Calculated properties

InSiS [R-3m] | the RPA on parting layers (on PBEsol's orbitals, with optB86b-vdW's spacing and relaxation) | RPA interlayer binding energy: 14.9 meV/Å^2
V3NbO10 [No. 115] | the RPA on parting layers (on PBEsol's orbitals, with r²SCAN+rVV10's spacing and relaxation) | RPA interlayer binding energy: 19.9 meV/Å^2
α-gallium germanium telluride | the RPA on parting layers (on PBEsol's orbitals, with r²SCAN+D4's spacing and relaxation) | RPA interlayer binding energy: 14.4 meV/Å^2
Sn2TeSe [Pmc21] | the RPA on parting layers (on PBEsol's orbitals, with optB88-vdW's spacing and relaxation) | RPA interlayer binding energy: 28.6 meV/Å^2
SnNaP [No. 186] | the RPA on parting layers (on PBEsol's orbitals, with r²SCAN's spacing and relaxation) | RPA interlayer binding energy: 63.2 meV/Å^2
PbVO4H [No. 2] | the RPA on parting layers (on PBEsol's orbitals, with r²SCAN+rVV10's spacing and relaxation) | RPA interlayer binding energy: 24.5 meV/Å^2
AlO(OH) (aluminum oxide hydroxide) [No. 160] | the RPA on parting layers (on PBEsol's orbitals, with r²SCAN+rVV10's spacing and relaxation) | RPA interlayer binding energy: 119.2 meV/Å^2
MgV2O8H4 [No. 5] | the RPA on parting layers (on PBEsol's orbitals, with r²SCAN+rVV10's spacing and relaxation) | RPA interlayer binding energy: 22.8 meV/Å^2
Bi2Ge2S5 [No. 164] | the RPA on parting layers (on PBEsol's orbitals, with r²SCAN+rVV10's spacing and relaxation) | RPA interlayer binding energy: 17.6 meV/Å^2